Calculated properties

compound & symmetry & theory & shear modulus [GPa] & Young's modulus of elasticity [GPa] \\
\hline
cubic Cs$_2$HgTe & Fm$\bar{3}$m, cubic & r2SCAN+rVV10 & 7 & 19 \\